Simulation summary

amorphous gallium-zinc oxide (1:2 Ga:Zn), Zn atom (neighbours O at 1.91, 2.03 and 2.05 Å; H at 1.66 Å; nearest metal Zn at 2.55 Å; 1.66 Å from the defect) at an O vacancy holding two H (charge 0; as two H on metals; the missing O was bonded to 1 Ga and 3 Zn; nearest metals Ga at 1.7 Å, Zn at 2.2 Å, Zn at 2.4 Å, Zn at 2.5 Å and Zn at 3.3 Å) | r2SCAN (remark: such values missed their lab check; a learned potential made the glass; includes a lasting rearrangement of the glass) | zinc-67 quadrupolar coupling C_Q -21.1 MHz | η$_Q$ 0.67
amorphous indium-zinc oxide (1:2 In:Zn), Zn atom (neighbours O at 1.95, 1.97 and 1.98 Å; H at 1.65 Å; nearest metal In at 2.87 Å; 1.64 Å from the defect) at interstitial H (charge -1; as H on metal; nearest metals Zn at 1.6 Å, In at 2.2 Å, Zn at 2.4 Å, Zn at 3.1 Å and In at 3.3 Å) | LAK on r2SCAN geometries (remark: such values missed their lab check; a learned potential made the glass; usually not the lowest form at this charge) | zinc-67 quadrupolar coupling C_Q -12.8 MHz | η$_Q$ 0.65